First-principles data

triclinic ordered Sc2Se1.5Te1.5 (P1) by DFT (PBEsol) => calculated largest eigenvalue gap in the neighborhood of the Fermi level 0.668 eV, calculated ε(lowest unoccupied) − ε(highest occupied) 0.668 eV
wurtzite gallium mononitride(10-10) surface (P63mc), 5.6 Å film by HSE06@PBE => calculated smallest valence-to-conduction band gap at the same k-point 3.032 eV; vs measured: bulk GaN (P63mc): band gap = 3.45 eV (298 K, direct)
Na2AuAs (Cmcm) by DFT (r2SCAN) (remark: doubtful: it includes the strain energy of another functional's geometry) => ΔHf -0.58 eV atom⁻¹
Pt2S2SeTe (P3m1), neutral S-on-Pt antisite (next to 3 S and 3 Se), 24-atom cell, from the pure elements by rev-vdW-DF2 => formation enthalpy 1.77 eV
tetragonal MnFeCo (I4mm) by PET-OMat-S (machine-learned potential) => ΔHf 0.03 eV atom⁻¹
monoclinic ordered BiSbTe1.5Se1.5 (Pm) by DFT (LDA) => calculated energy gap 0.00 eV
tetragonal MgHg2Te3 (I-4m2) by DFT (PBE) (remark: doubtful: the gap is so narrow that the bands may be crossed or inverted) => calculated energy gap 0.14 eV
Co3NiSi8 (Fmmm), Fe substituting for Co (site 2 of 2), 1 in 6 by r2SCAN+rVV10 => density of states within about 0.4 eV of the Fermi energy 0.308 states/eV per atom
trigonal ordered AlP0.5Sb0.5(11-20) surface (P3m1), 10.2 Å film by PET-OMat-S (machine-learned potential) => surface energy γ 0.45 J m⁻²
Ge2HfSi3N8 (Pm) by PET-OMAD-S (machine-learned potential) => G_VRH 67.19 GPa, modulus of elasticity (Hill average) 177.2 GPa, highest phonon frequency at q = 0 for the cell used in the calculation 1047 cm-1, ΔE_mix vs. Pm GeSi2N4 and Pm GeHf2N4 69.94 meV atom⁻¹, Poisson's ratio (Voigt–Reuss–Hill average) 0.319, polycrystalline longitudinal elastic wave velocity vl 6.995 km s⁻¹
rhombohedral InAlSbBi(11-20) surface (R3m), 4.6 Å film by DFT (PBE) => electron affinity (EA) 3.72 eV
6H-ZnS (P63mc), (10-10) surface, 10.9 Å film by DFT (PBEsol) => surface energy γ 0.88 J m⁻²
rhombohedral PbSnSSe (R3m), neutral interstitial Se, 28-atom cell by DFT (PBE) => largest host-atom relaxation distance 1.206 Å
orthorhombic ordered WS1.5Se0.5 (Pmm2) by hybrid DFT (HSE06) (remark: doubtful: the step to a band edge, which was taken from another method's bands, may not hold here) => calculated largest eigenvalue gap in the neighborhood of the Fermi level 1.456 eV, calculated ε(lowest unoccupied) − ε(highest occupied) 1.456 eV
orthorhombic ordered Zr0.5Ti0.5O2(100) surface (Pmn21), 5.8 Å film by hybrid DFT (HSE06) => ionization potential (IP) 8.63 eV
cubic CsScBr3 (Pm-3m) by SCAN => V/N 32.0 Å³ per atom